DFT results

| Crystal | Symmetry | Functional | Result |
|---|---|---|---|
| MoCrIr2 | P4/mmm | DFT-r2SCAN | mean interband ε2 from 800 to 2500 nm 48 |
| orthorhombic NbCoRu₂ | #38 | DFT-r2SCAN | magnetic moment 0.00 μB/atom |
| triclinic ZnNiF₄ | #2 | r²SCAN+U | electron mass (at 14° from [111]) 0.65 m_e; electron mass (at 22° from the normal to the ab plane) 0.67 m_e; electron mass (at 22° from [1−10]) 0.78 m_e |
| BaMn2(PO4)2 | C2 | r²SCAN+U | mean Bader basin volume (Ba) 25.4 Å³; mean Bader basin volume (Mn) 12.2 Å³; mean Bader basin volume (P) 2.8 Å³; mean Bader basin volume (O) 17.1 Å³ |